Simulation summary

When NiRuCl6 (R-3) is calculated with r2SCAN+U+rVV10, the shear modulus μ is 31 GPa and the Young's modulus E is 75 GPa.

When monoclinic Bi2O3(SeO4) (P2_1) is calculated with r2SCAN, the energy by which the lowest altermagnetic ordering is favored over its best non-AM competitor is -15.9 meV per magnetic atom.

When monoclinic CsFeO2 (P2_1/c) is calculated with a learned potential, on a structure that the potential relaxed and DFT didn't, the MLIP-relaxed volume (no DFT relaxation) is 19.39 Å^3/atom, the MLIP formation energy (MLIP-relaxed structure, no DFT relaxation) is -1.743 eV atom⁻¹ and the energy relative to competing phases from a machine-learning potential, on a geometry optimized with the potential but not with DFT is 68 meV atom⁻¹.

When monoclinic Y2Cu2MgS5 (P2_1/c) is calculated with r2SCAN+rVV10, the crystallographic density D_x is 4.32 g/cm^3, the energy relative to competing phases is 25 meV atom⁻¹ and the crystal binding energy relative to isolated atoms is 5.03 eV atom⁻¹.

When triclinic C21N (P-1) is calculated with HSE06, the theoretical VBM–CBM gap is 0.3 eV.

When cubic Ir2CoGa (Fm-3m) is calculated with r2SCAN, the magnetic moment is 0.7 μB/atom.

When triclinic Au5VO4 (P-1) is calculated with r2SCAN+U, the crystallographic density D_x is 10.87 g/cm^3, the energy relative to competing phases is 46 meV atom⁻¹ and the electronic density of states at the Fermi level N(E_F) is 0.11 per eV per atom.

In the lab, Mg2SiO4 (forsterite, Pnma) shows a band gap of 8.8 eV. We ran an optimally tuned hybrid on orthorhombic magnesium orthosilicate (Pbam) and found that its theoretical VBM–CBM gap is 8.1 eV.

We ran r2SCAN on MgSn2Sb2 (C2) and found that its crystallographic density D_x is 4.81 g/cm^3, its energy relative to competing phases is 10 meV atom⁻¹ and its crystal binding energy relative to isolated atoms is 2.84 eV atom⁻¹.

We ran r2SCAN on cubic CsRuO4Cl (F-43m) (no spin) and found that its crystallographic density D_x is 3.91 g/cm^3 and its crystal binding energy relative to isolated atoms is 3.94 eV atom⁻¹.

When cubic MgHf3Mo (Pm-3m) is calculated with r2SCAN, the crystallographic density D_x is 10.58 g/cm^3, the energy relative to competing phases is 224 meV atom⁻¹, the crystal binding energy relative to isolated atoms is 5.11 eV atom⁻¹ and the electronic density of states at the Fermi level N(E_F) is 0.88 per eV per atom.

We ran r2SCAN on Hf2CuSi3 (P21/m) and found that its magnetic moment is 0.0 μB/atom.

When rhombohedral Ir2AgZn6Al (R-3m) is calculated with r2SCAN+rVV10, the magnetic moment is 0.0 μB/atom.

We ran r2SCAN on LiIrZnH6 (F-43m) and found that its magnetic moment is 0.0 μB/atom.

We ran r2SCAN on orthorhombic MnRu3 (Pmmn) and found that its formation enthalpy is 0.0 eV atom⁻¹.

When tetragonal indium bismuthide (P4/nmm) is calculated with r2SCAN+rVV10, the formation enthalpy is 0.0 eV atom⁻¹.

When orthorhombic ZrNiAg2 (Pmmn) is calculated with r2SCAN, the atomic volume is 17 Å^3/atom.

We ran r2SCAN+rVV10 on trigonal Sc2SbTe5 (P3m1) and found that its formation enthalpy is -0.9 eV atom⁻¹.

When triclinic TiIrF5 (P-1) is calculated with r2SCAN+U, the magnetic moment is 0.0 μB/atom.

When triclinic Li27Mg6Mn5N22 (P1) is calculated with r2SCANh, the atomic volume is 10 Å^3/atom.

When the (0001) ruthenium metal surface is calculated with PET-MAD, the E_ads(H2, molecular) (MLIP energies and geometries) is -0.24 eV.

When Ag3VS4 (P-43m) is calculated with r2SCAN, the formation enthalpy is -0.5 eV atom⁻¹.

We ran r2SCAN on monoclinic ScGaO3 (C2/m) (no spin) and found that its theoretical VBM–CBM gap is 4.2 eV.

When orthorhombic Cr5B (Pmmn) is calculated with r2SCAN, the atomic volume is 11 Å^3/atom.

We ran r2SCAN+U on monoclinic Zn7Fe22O40 (Cm) and found that its highest magnetic moment on any atom is 3.99 μB, its J_s is 0.00 T and its energy by which FM order is favored over the best competing order is -81 meV per magnetic atom.

When trigonal LiCaCuS2 (P3m1) is calculated with r2SCANh, the magnetic moment is 0.0 μB/atom.

We ran r2SCAN+rVV10 on monoclinic BiAuHfTe4 (P2/m) and found that its formation enthalpy is -0.4 eV atom⁻¹.

Experimentally, MnSi (P213) has a saturation moment per atom of 0.2 μB (below Curie temperature). When tetragonal manganese monosilicide (P4/mmm) is calculated with r2SCAN, the magnetic moment is 0.0 μB/atom.

We ran r2SCAN+rVV10 on cubic CuTa2Se4 (F-43m) and found that its formation enthalpy is -0.7 eV atom⁻¹.

We ran r2SCAN+rVV10 on cubic Nb4Fe4CoSb4 (P-43m) and found that its formation enthalpy is -0.1 eV atom⁻¹.

We ran r2SCAN on hexagonal Fe4GeO8 (P6_3mc) and found that its formation enthalpy is -1.6 eV atom⁻¹.

We ran HSE06, with r2SCAN's spin-orbit correction on tetragonal CuGa2PS2 (I-4m2) (light: 638, lifetime: 1, gap: HSE06, bands: semilocal) and found that its theoretical bandgap of the PV cell absorber is 1.61 eV.